Simulation summary

* one added water molecule (whole or as two hydroxyls) in amorphous InGaZnO4 of low density (4.75 g/cm³), at a site beside a void where it rests at charge 0 as two hydroxyls, with O bonded to Zn at 2.00 Å, In at 2.30 Å, In at 2.51 Å, and O bonded to Zn at 2.01 Å, In at 2.19 Å: r2SCAN (remark: a learned potential made the glass; not checked against measurements, and a related check on crystals missed; one site in one model) energy of the hydroxyl pair with respect to the undissociated molecule -0.20 eV
* aqueous [NbO(OH)4(H2O)]⁻ ion, singlet with a distorted octahedral ligand arrangement: ωB97M-V/SMD//B3LYP-D4 with no outer waters IAO-derived charge on the niobium atom 1.81 e, mean IAO charge of the hydroxo ligands -0.53 e, IAO charge q(O) of the oxo group -0.79 e, net charge on the water ligand from IAO population analysis 0.08 e, most positive H atomic charge (IAO) 0.420 e
* amorphous HfO2 with 6.7 OH per 100 Å² of surface, reaction Hf(NMe2)4 → HfC8H24N4(H)* (in which the surface's O-H bond parts, with what it took from the surface in brackets; Hf(NMe2)4 = tetrakis(dimethylamido)hafnium) at a full inhibitor layer of methoxytrimethylsilane (bound by SiMe3(OMe) + H* → SiC3H9* + CH4O; 2.5 per nm²), at a gas pressure of 10 Pa, in a 1.19 nm² simulation cell: transition-state theory on HSE06-D3(BJ)//r2SCAN+rVV10 (remark: not checked against measurements; a product has no bond to the surface, and might desorb; an unconfirmed saddle; one patch of a glass that a learned potential made; the product can fall back, so it assumes a further step that takes 1 s; with estimated vibrations) log10 of the site-normalized net reaction rate in s⁻¹ at 150 °C, with competing channels neglected -13.2, log10 of the site-normalized net reaction rate in s⁻¹ at 250 °C, with competing channels neglected -14.6, log10 of the site-normalized net reaction rate in s⁻¹ at 350 °C, with competing channels neglected -15.6
* Si, V_Si–As_Si center, ground-state configuration along the migration path: r2SCAN (remark: this method missed its lab check) lowest principal value of the defect elastic dipole, q = -1, Fermi energy at the valence-band maximum (expansion positive) -10.6 eV, median eigenvalue of Pij for q = -1 and EF = Ev (positive = lattice expansion) -10.6 eV, most positive principal value of the elastic dipole tensor for charge state -1, Fermi level pinned at the VBM (positive for an expansive defect) -1.6 eV
* tetragonal SrCu2As2 (I4/mmm), r2SCAN lattice parameters and atomic positions: r2SCAN + spin-orbit coupling + Boltzmann transport with a constant mean free path (remark: the same calculation in r2SCAN missed its lab check) apparent carrier conc. n_Hall at 295 K (from magnitude of avg. RH) 1.68 ×10²² cm⁻³, carrier Hall mobility normalised to a mean free path of 1 nm at 295 K 1.91 cm²/Vs
* hydroxylated α-cristobalite SiO2(101) (single silanols, 4.9 OH/nm²), surface O atom (bonded to Si; accepting an H bond from N, accepting 2 H bonds from O; level with the adsorbate-free surface's top heavy atom) beside reacted HNEt2 (turned into C4H12N (with H from the slab, with no bond to the surface)), adsorbate coverage of 0.61 per nm²: r2SCAN on r2SCAN+rVV10 geometries (remark: other products may be lower) Bader atomic charge q(O) in the electronic ground state -1.53 e, Bader charge of O with the core hole (hole charge included) -0.85 e
* 6-cation-layer α-Al2O3(0001) slab (corundum, R-3c) in vacuum, 4.8 x 4.8 x 13.0 Å reference cell for hkl, uncovered surfaces: r2SCAN+rVV10 (remark: not checked against measurements) average metal–oxygen bond distance for surface O bonded to 3 cations 1.79 Å, average Bader charge of surface O_3c -1.65 e
* the gas-phase dissociative electron attachment e⁻ + GaMeF2 → GaF2 + CH3⁻: r2SCAN-D4//ωB97X-D3(BJ) (remark: not checked against measurements) 0 K thermochemical limit for the reaction 3.20 eV
* ZrO2 in the polar orthorhombic Pca2_1 structure with Gd replacing 6.25% and Si replacing 3.12% of the cations, charge-balanced by vacancies on 1.56% of the O sites, fully relaxed, single Zr29Gd2SiO63 SQS: r2SCAN+rVV10 (remark: not checked against measurements) lattice constant a 5.274 Å, unit-cell parameter b 5.084 Å, unit-cell dimension along the c axis 5.109 Å
* Ru (P63/mmc), (20-21) surface, unreconstructed, terrace ending in a close pair of planes, vicinal to (10-11), lowest-energy edge termination in PBEsol, whose least coordinated atom is Ru with 8 neighbours: RPBE on rescaled PBEsol geometries (remark: not checked against measurements) electron work function 4.66 eV; vs measured: Ru (hcp, P63/mmc): work function 4.8 eV (polycrystal)
* triclinic ordered GeSe0.75S0.25 (P-1), point defect Zr_Ge, ordered alloy, host site 2i (neighbors: 1 × S, 2 × Se, ⟨d⟩ = 2.53 Å): DD-RSH-CAM nearest-neighbour distance dNN of Zr (neighbour: S), charge +2 2.54 Å, Δr(Zr) from the lattice site, q = +2 0.45 Å, nearest-neighbour distance dNN of Zr (neighbour: S), charge +1 2.57 Å, Δr(Zr) from the lattice site, q = +1 0.42 Å, nearest-neighbour distance dNN of Zr (neighbour: S), charge 0 2.57 Å, Δr(Zr) from the lattice site, q = 0 0.46 Å
* wurtzite AlN with B on 6.25% of the cation sites, stress-free, one quasi-random Al45B3N48 cell: r2SCAN+rVV10 c-axis longitudinal speed of sound under open-circuit conditions 11.29 km/s
* a shorted capacitor of polar (Pca21) Hf0.5Zr0.5O2 (001) between Mo(110) electrodes, 8 cation planes thick, ordered alloy, bcc Mo strained to fit the film, abrupt single-domain model, polarization counted from cubic fluorite, with 1/2 H added for each outermost cation at its top interface, polarized away from the top interface, planes counted from the interface that the polarization points away from: r2SCAN+rVV10 (remark: not checked against measurements) out-of-plane component of the cation–anion relative polar displacement for cation layer 2 0.27 Å, out-of-plane component of the cation–anion relative polar displacement for cation layer 3 0.28 Å, out-of-plane component of the cation–anion relative polar displacement for cation layer 4 0.29 Å, out-of-plane component of the cation–anion relative polar displacement for cation layer 5 0.29 Å, out-of-plane component of the cation–anion relative polar displacement for cation layer 6 0.29 Å, out-of-plane component of the cation–anion relative polar displacement for cation layer 7 0.29 Å
* layered hexagonal (held flat) Al0.67Sc0.33N with B on 8.33% of the cation sites, clamped to the wurtzite phase's (0001) plane at -2% biaxial strain, one quasi-random Al28Sc16B4N48 cell: r2SCAN (remark: not checked against measurements) relative energy with respect to the wurtzite film 274.3 meV per formula unit
* adsorbed SiH4 on Mo(110) with preadsorbed N(CH3)2 at 2.7 per nm², supercell area of 1.12 nm²: rev-vdW-DF2 (remark: this method missed its lab check on clean surfaces; the layer rearranges into a higher form than its reference, and a lower one may exist; an adsorbed state may be short-lived; it may split as it lands) adsorption energy (negative values indicate binding) -2.35 eV, change in adsorption energy relative to the clean surface (positive = weaker binding) 0.10 eV
* amorphous Ga-Zn mixed oxide with a molar Ga-to-Zn ratio of 1:2, O atom (of a hydroxyl; neighbours Zn at 1.93 Å (which has 4 O), Zn at 2.01 Å (4 O); H at 0.970 Å; 0.97 Å from the defect) at interstitial H (charge +1; as a hydroxyl; nearest metals Zn at 2.5 Å, Zn at 2.7 Å, Zn at 2.8 Å, Ga at 2.8 Å and Ga at 3.1 Å): HSE06 on r2SCAN geometries (remark: such values missed their lab check; a learned potential made the glass; includes a lasting rearrangement of the glass; the sign means little, as η is near 1) ¹⁷O quadrupole coupling constant (C_Q) -6.74 MHz, EFG tensor asymmetry 0.99
* ZrO2 in the polar orthorhombic Pca2_1 structure with Y replacing 6.25% and Ga replacing 6.25% of the cations, charge-balanced by vacancies on 3.12% of the O sites, mechanically free, single Zr28Y2Ga2O62 SQS, monodomain, long axis as 1, polarization as 3, sign of P taken from the fluorite reference: r2SCAN (remark: not checked against measurements; the polar phase is strongly distorted; functionals disagree widely) e33 piezoelectric coefficient -1.71 C m⁻²
* gas-phase abstraction Ir(EtCp)(cod) + OH → Ir(cyclo[CH2CH2CHCHCH2CHCHCH])(EtCp) + H2O, cod: 1,5-cyclooctadiene: ωB97M-V//ωB97X-D3(BJ) Eckart κ(T) for the highest transition state at T = 100 °C 1, Eckart κ(T) for the highest transition state at T = 200 °C 1, Eckart κ(T) for the highest transition state at T = 300 °C 1, Eckart κ(T) for the highest transition state at T = 400 °C 1
* Si (Fd-3m) doped with 1.56 at.% substitutional Tl (7.7×10²⁰ cm⁻³), periodically doped with neutral impurities, r2SCAN cell parameters from before doping, excluding SOC: LAK on r2SCAN geometries (remark: not checked against measurements) number of mobile holes per impurity atom 1
* beta-Si3N4, point defect B_Si, charge 0, spin 1/2, about Cs symmetry, nucleus: Si with 4 N at 1.72 to 1.81 Å, 1.81 Å from the atom with the most spin, mean of 2 alike: DD-PBE0 on HSE06 geometries Voronoi spin population of the atom 0.001 electrons
* lutetium-doped wurtzite Ga0.75Sc0.25N (2.08% of cation sites), cell and ions relaxed to zero stress, one Ga35Sc12LuN48 SQS cell, single ferroelectric domain: LDA (remark: not checked against measurements) e33 piezoelectric coefficient 1.64 C m⁻², e31 piezoelectric coefficient -0.55 C m⁻², e15 piezoelectric coefficient -0.29 C m⁻², e31,f piezoelectric coefficient of a substrate-clamped film -1.34 C m⁻²
* aniline adsorbed on Ir(111), with a quarter layer of O in fcc hollows (2×2), adsorbed without dissociation, 0.98/nm²: vdW-DF2 (remark: not checked against measurements; a bond of the surface opens) E_ads (negative for stable adsorption) -0.11 eV
* the gas-phase reaction HN(CH3)2 + cyclo[CH2SiH2CH2SiH2] → CH3N(CH3)SiH2CH2SiH2CH3, second reactant: a molecular model of a carbosilane ring of two Si; surface modeled: a low-k organosilicate: transition-state theory with Eckart tunneling on CCSD(T)//ωB97X-D3(BJ) (remark: not checked against measurements) log₁₀ of the second-order rate constant (cm³ molecule⁻¹ s⁻¹) in the infinite-pressure limit at 100 °C -28.6, log₁₀ of the second-order rate constant (cm³ molecule⁻¹ s⁻¹) in the infinite-pressure limit at 200 °C -25.6, log₁₀ of the second-order rate constant (cm³ molecule⁻¹ s⁻¹) in the infinite-pressure limit at 300 °C -23.7, log₁₀ of the second-order rate constant (cm³ molecule⁻¹ s⁻¹) in the infinite-pressure limit at 400 °C -22.3
* SiI2N(CH3)2 adsorbed on Si-terminated C49-TiSi2(021) (axes a < c < b): optB88-vdW//rev-vdW-DF2 (remark: the same calculation in rev-vdW-DF2 missed its lab check; some starts fell apart, so it may be short-lived) formation energy w.r.t. CH4(g), NH3(g), SiH4(g), HI(g) and H2(g) -1.51 eV